First-principles data

When Mn$_2$CoGe (F$\bar{4}$3m, no. 216) (at 4 GPa) is calculated with mBEEF, the theoretical bandgap is 0.00 eV.